Computed values

According to r²SCAN, tetragonal GdCr2Ge2C [P4/mmm] has a modulus of elasticity in shear of 85.8 GPa and a Young's modulus E of 213 GPa. According to r2SCAN+rVV10, Heusler ScPd2Sn has a modulus of elasticity in shear of 39 GPa and a Young's modulus E of 108 GPa. At the r²SCAN level, monoclinic CrFe3As4 [Pm] shows a modulus of elasticity in shear of 65 GPa and a Young's modulus E of 151 GPa. At the r²SCAN level, tetragonal Ti6CN2 [P4_2/mnm] shows a modulus of elasticity in shear of 131 GPa and a Young's modulus E of 326 GPa. At the r2SCAN+U level, monoclinic Ba3Cr2O8 [C2] shows a modulus of elasticity in shear of 35 GPa and a Young's modulus E of 91 GPa. At the r2SCAN+rVV10 level, monoclinic Y2PdSn [P2_1/m] shows a modulus of elasticity in shear of 38 GPa and a Young's modulus E of 98 GPa. According to r²SCAN, CoRh [P4/mmm] has a modulus of elasticity in shear of 95 GPa and a Young's modulus E of 250 GPa. At the r²SCAN level, orthorhombic Ca2NiAlO5 [Ima2] shows a modulus of elasticity in shear of 67 GPa and a Young's modulus E of 175 GPa. At the r²SCAN level, orthorhombic TiSe5 [Cmcm] shows a modulus of elasticity in shear of 13 GPa and a Young's modulus E of 33 GPa. At the r²SCAN level, orthorhombic Zr3ZnS [Cmcm] shows a modulus of elasticity in shear of 39 GPa and a Young's modulus E of 106 GPa. According to r2SCAN+rVV10, orthorhombic RaBiO2Cl [Cmcm] has a modulus of elasticity in shear of 20 GPa and a Young's modulus E of 52 GPa. At the r²SCAN level, orthorhombic ScInTe3 [Cmc2_1] shows a modulus of elasticity in shear of 11 GPa and a Young's modulus E of 28 GPa.